Calculated properties

We ran LAK on r²SCAN geometries on an O atom (bonded to 2 In and 2 Ga; 2.54 Å from the defect) at interstitial H (charge +1; as a hydroxyl; nearest metals Ga at 2.3 Å, In at 2.7 Å, Ga at 3.1 Å, In at 3.3 Å and Ga at 3.3 Å) in a-InGaO (In:Ga = 1:2) (remark: such values missed their lab check; a learned potential made the glass) and found that its ¹⁷O C_Q is -1.57 MHz.